Computed values

1. GaB4AsP3Sb (P1): optPBE-vdW (remark: doubtful: it includes the strain energy of another functional's geometry) ΔE_mix vs. I-4 GaB₄P₄Sb and I-4 GaB₄As₄Sb 2.463 meV atom⁻¹
2. Sn₂AuNi₂ (No. 156): LDA theoretical band gap 0.0 eV
3. Al₄InAs₃Sb₂(100) surface (No. 5), 14.1 Å thick: HSE06 ionisation energy 5.3 eV
4. hafnium germanate (HfGeO₄) (No. 125), Y-on-Hf substitution (Y(Hf)), 1 out of 8: HSE06 theoretical largest spacing between adjacent energy levels near the Fermi level 5.595 eV, theoretical E_LUMO − E_HOMO 0.000 eV, total spin moment m_s of the cell 1 μ_B, largest local spin magnetic moment μ_spin 0.050 μ_B